DFT results

HZO (HfZrO4) (space group Pc), Al–N complex (Al_Hf–N_O), polar orthorhombic phase, Hf and Zr in alternate (001) planes, charge +1, spin 1/2, on the O site with 2 Hf and 1 Zr at a mean 2.11 Å, about C1 symmetry, nucleus: O with 1 N at 1.40 Å, 1 Hf at 2.15 Å and 1 Zr at 2.29 Å, 1.4 Å from the atom with the most spin; DFT-HSE06; isotropic ¹⁷O HFCC: -8.23 MHz; ¹⁷O dipolar hyperfine coupling T (A∥ = a_iso + 2T): -19.2 MHz; nuclear quadrupole coupling constant of ¹⁷O: -11.7 MHz; quadrupolar asymmetry parameter ηQ: 0.55; net spin within the atom's Voronoi cell: 0.100 electrons; integrated s spin density inside the atomic PAW sphere: 0.001 electrons
β-gallium oxide, N–S complex (N_O–S_O), charge 0, spin 1/2, on the O site with 3 Ga at a mean 1.91 Å and the O site with 3 Ga at a mean 1.87 Å, about C1 symmetry, nucleus: O with 3 Ga at 1.85 to 1.97 Å, 2.64 Å from the atom with the most spin; DD-PBE0 on HSE06 geometries (remark: this charge is never the stable one); isotropic ¹⁷O HFCC: -22.4 MHz; ¹⁷O dipolar hyperfine coupling T (A∥ = a_iso + 2T): -10.2 MHz; nuclear quadrupole coupling constant of ¹⁷O: 5.50 MHz; net spin within the atom's Voronoi cell: 0.057 electrons
monoclinic ZrO2 (space group P21/c), C on O's site next to Cl on O's site, charge -2, spin 1/2, on the O site with 4 Zr at a mean 2.21 Å and the O site with 3 Zr at a mean 2.09 Å, about C1 symmetry, nucleus: O with 4 Zr at 2.11 to 2.31 Å, 2.11 Å from the atom with the most spin; DD-PBE0 on HSE06 geometries; isotropic ¹⁷O HFCC: 1.67 MHz; ¹⁷O dipolar hyperfine coupling T (A∥ = a_iso + 2T): -6.47 MHz; nuclear quadrupole coupling constant of ¹⁷O: -0.36 MHz; net spin within the atom's Voronoi cell: 0.071 electrons
α-Al2O3 (space group R-3c), vanadium (V, which isn't a vacancy) on Al's site, charge 0, spin 1, about C3 symmetry, nucleus: O with 3 Al at 1.85 to 1.99 Å and 1 V at 2.03 Å, 2.03 Å from the atom with the most spin, mean of 3 alike; PBEsol on HSE06 geometries; isotropic ¹⁷O HFCC: 0.51 MHz; ¹⁷O dipolar hyperfine coupling T (A∥ = a_iso + 2T): 0.90 MHz; nuclear quadrupole coupling constant of ¹⁷O: 2.35 MHz; net spin within the atom's Voronoi cell: 0.018 electrons
alpha-quartz silica (space group P3221), Al–S complex (Al_Si–S_O), charge +2, spin 1/2, about C1 symmetry, nucleus: O with 1 Si at 1.61 Å and 1 Al at 1.68 Å, 2.82 Å from the atom with the most spin; DD-PBE0 on HSE06 geometries; isotropic ¹⁷O HFCC: -14.1 MHz; ¹⁷O dipolar hyperfine coupling T (A∥ = a_iso + 2T): -4.59 MHz; nuclear quadrupole coupling constant of ¹⁷O: -4.26 MHz; net spin within the atom's Voronoi cell: 0.030 electrons
o-hafnium oxide (space group Pca21), Hf-site W, charge 0, spin 1, about C1 symmetry, nucleus: O with 1 W at 2.09 Å and 3 Hf at 2.13 to 2.25 Å, 2.09 Å from the atom with the most spin; DFT-HSE06 (remark: the electron may be partly the host's own); isotropic ¹⁷O HFCC: 0.98 MHz; ¹⁷O dipolar hyperfine coupling T (A∥ = a_iso + 2T): 2.60 MHz; nuclear quadrupole coupling constant of ¹⁷O: -2.65 MHz; quadrupolar asymmetry parameter ηQ: 0.40; net spin within the atom's Voronoi cell: 0.057 electrons; p-projected spin magnetization within the atom's PAW sphere: 0.013 electrons
rutile germanium dioxide (space group P42/mnm), Ge-site Mo, charge +1, spin 1/2, about D2h symmetry, nucleus: O with 2 Ge at 1.89 to 1.94 Å and 1 Mo at 1.94 Å, 1.94 Å from the atom with the most spin, mean of 4 alike; PBEsol on HSE06 geometries; isotropic ¹⁷O HFCC: 3.57 MHz; ¹⁷O dipolar hyperfine coupling T (A∥ = a_iso + 2T): -3.12 MHz; nuclear quadrupole coupling constant of ¹⁷O: 3.44 MHz; net spin within the atom's Voronoi cell: 0.027 electrons